Benchmark for half-Heusler HfRhSb (F-43m)

Lattice constant a: calculated: r²SCAN 6.265 Å | lab: 6.236 Å (MgAgAs type)